DFT-r2SCAN predicts that the (101) surface plane of tetragonal Ba2Cl2Cu3O4 in I4/mmm, tetragonal (Cu-terminated, with Ba beneath) has a work function φ of 2.7 eV.
DFT-r2SCAN gives the (001) surface plane of tetragonal CoMn3 in I4/mmm, tetragonal (terminated by 2 Mn, with Co beneath) a work function φ of 3.6 eV.
DFT-r2SCAN predicts that the (0001) surface plane of WC-type zirconium monotelluride (terminated by half a layer of Te, with Zr beneath) has a work function φ of 4.6 eV.
DFT-r2SCAN gives the (210) surface plane of cubic HfN4Zr3 in Pm-3m, cubic (terminated by half a layer of Zr2N2, with HfZrN2 beneath) a work function φ of 2.7 eV.